First-principles data

DFT-r2SCAN predicts that Co4MnVGe2 (R-3m, No. 166) has a formation energy of -0.3 eV atom⁻¹.
Experiment gives HgTe (F-43m) a formation enthalpy of -33.9 kJ/mol (298 K). DFT-r2SCAN predicts that cinnabar HgTe (P3_121, No. 152) has a formation energy of -0.2 eV atom⁻¹.
r2SCAN+rVV10 gives Nb8NiPTe8 (P422, No. 89) a formation energy of -0.6 eV atom⁻¹.
DFT-r2SCAN predicts that HfAl2BeN4 (Pc, No. 7) has a formation energy of -1.5 eV atom⁻¹.
Measurements on Si2Te3 (P-31c) find a formation enthalpy of -18.3 kcal/mol, or -0.159 eV/atom (mass spectrometry of vapour). HSE06+D3 gives Si2Te3 (C2, No. 5) a formation energy of -0.1 eV atom⁻¹.
DFT-r2SCAN predicts that CuY2Si3 (P-6m2, No. 187) has a formation energy of -0.7 eV atom⁻¹.
DFT-r2SCAN predicts that W2TaGeSi5 (I4mm, No. 107) has a formation energy of -0.3 eV atom⁻¹.
DFT-r2SCAN gives Nb2TiC3 (Immm, No. 71) a formation energy of -0.8 eV atom⁻¹.
r2SCAN+U gives ilmenite-type SnMnO3 a formation energy of -2.0 eV atom⁻¹.
DFT-r2SCAN gives LaPr4Ga (P4/mmm) a formation energy of -0.2 eV atom⁻¹.
DFT-r2SCAN predicts that Sc5S4Cl2 (P-3m1, No. 164) has a formation energy of -2.2 eV atom⁻¹.
r2SCANh predicts that AlZnON (Pca2_1, No. 29) has a formation energy of -1.7 eV atom⁻¹.
DFT-r2SCAN predicts that Co3Si8 (Pm-3m, No. 221) has a formation energy of -0.2 eV atom⁻¹.
DFT-r2SCAN predicts that Ga7Pt3 (Im-3m, No. 229) has a formation energy of -0.6 eV atom⁻¹.
DFT-r2SCAN predicts that BeOsGe (Fdd2, No. 43) has a formation energy of -0.2 eV atom⁻¹.
r2SCAN+rVV10 predicts that Sn2HgSe3 (C2/c, No. 15) has a formation energy of -0.4 eV atom⁻¹.